Computed values

Q: What does r2SCAN+SOC give for HfNb3Co8 (space group P3m1)?
A: The MAE per unit volume is -0.29 MJ/m³ and the magneto-crystalline anisotropy energy E_MCA is -0.036 meV per magnetic atom.

Task: estimate the r2SCAN+rVV10 with HSE06 band edges result for a bilayer with SnSe₂ on top of BiTeCl (remark: this method failed a lab check: barrier for holes).
Answer: barrier height for holes going from BiTeCl to SnSe₂ -0.674 eV

Q: What does r2SCAN+SOC give for WGaRb₂F₆ (space group Fm-3m)?
A: The W orbital moment for magnetization along [1 1 −1] is -0.228 μB, the F orbital moment for magnetization along [1 1 −1] is 0.004 μB, the W orbital moment for magnetization along [1 −1 0] is -0.227 μB and the F orbital moment for magnetization along [1 −1 0] is 0.004 μB.

Q: What does HSE06 give for an As vacancy (VAs) in PtSi₃As₂ (space group P1) (site 1a at 0.94 0.56 0.59) (remark: further charges may be stable)?
A: The (0/−1) thermodynamic transition level above the valence band edge is 0.34 eV and the (0/−1) thermodynamic transition level below the conduction band edge is 0.42 eV.

Q: What does r2SCAN+rVV10 give for Cd₃HgBr₈ (space group R-3m)?
A: The zz component of the Hg electric-field-gradient tensor in its principal axis system is 1.96 ×10²¹ V/m², the asymmetry parameter of the electric field gradient at Hg is 0.00, the unsigned quadrupole coupling constant (QCC) of Hg is 18.3 MHz and the highest NQR transition frequency for Hg is 9.17 MHz.

Q: What does r2SCAN give for a HfGe/AlGaAs₂(001) stack?
A: The interface energy is 0.81 J/m^2.

Q: What does r2SCAN+rVV10 give for Fm-3m LaP(100) grown on Imma Zn₂SnO₄(001) [spinel (100)]?
A: The potential step due to the interface dipole is 0.27 eV.

Task: estimate the r2SCAN result for Ca4GeP (space group P4/mmm).
Answer: plasma energy 2.03 eV, √⟨v_F²⟩ 3.34 ×10⁵ m/s, λ × ρ0 43.9 ×10⁻¹⁶ Ω m², min. plasma freq. 1.65 eV, largest principal plasma frequency 2.64 eV and resistivity scaling figure of merit ρλ for the best axis 27.7 ×10⁻¹⁶ Ω m²

Q: What does r2SCAN with HSE06 band edges give for a F-on-O substitution (FO) in cation-ordered rock salt lithium orthoniobate (site 24g at 0.12 0.12 0.64)?
A: The (+1/0) thermodynamic transition level below the conduction band edge is 0.88 eV and the (0/−1) thermodynamic transition level below the conduction band edge is 0.58 eV.

Task: estimate the HSE06 result for Ni on Ti's site in amorphous TiO2 (remark: this method missed its lab check; a learned potential made the glass; only 2 of 6 sites gave a value).
Answer: σ of the vertical level E − EV over sites, q = -1 → 0 0.12 eV

Q: What does r2SCAN+rVV10 give for ReHg₂Br₈ (space group C2/m)?
A: The magnitude of the Re spin magnetic moment with spin-orbit coupling is 1.83 μB.

Q: What does r2SCAN give for Hf2Pd6Au (space group C2/m)?
A: The zz component of the Hf electric-field-gradient tensor in its principal axis system is 3.78 ×10²¹ V/m², the asymmetry parameter of the electric field gradient at Hf is 0.98, the highest NQR transition frequency for Hf is 59.1 MHz, the zz component of the Au electric-field-gradient tensor in its principal axis system is -24.2 ×10²¹ V/m² and the asymmetry parameter of the electric field gradient at Au is 0.19.

Q: What does r2SCAN+rVV10 give for Fd-3m C(110) grown on Pbam Pb₃O₄(100)?
A: The interfacial work of separation is 1.88 J/m^2 and the potential step due to the interface dipole is -0.04 eV.

Q: What does r2SCAN with hybrid band edges give for 3C-SiC covered by ScO₁.₀₉N₀.₂₇ (remark: a learned potential made the glass; this method failed its lab check)?
A: The valence band offset (barrier for holes) is 0.131 eV.

Task: estimate the r2SCAN+SOC result for hole transport in Ga₄CdAs₄S (space group R3m) (remark: The undoped crystal's own electrons and holes change the coefficient by 10 μV/K or more up to 10¹⁸ per cm³ at 900 K, and the second set's often at heavier doping and lower temperature too. Those values hang on the gap, and on giving electrons and holes the same relaxation time. r2SCAN usually makes a gap too narrow. HSE06 gives these bands a gap of 1.17 eV).
Answer: thermoelectric power (TEP) at 600 K with doping of 1e+21 per cubic centimetre 68 μV K⁻¹

Task: estimate the r2SCAN result for FeBON (space group Pmc2₁).
Answer: zz component of the Fe electric-field-gradient tensor in its principal axis system -5.96 ×10²¹ V/m², asymmetry parameter of the electric field gradient at Fe 0.43, zz component of the B electric-field-gradient tensor in its principal axis system -0.93 ×10²¹ V/m², asymmetry parameter of the electric field gradient at B 0.71, unsigned quadrupole coupling constant (QCC) of B 0.910 MHz and highest NQR transition frequency for B 0.491 MHz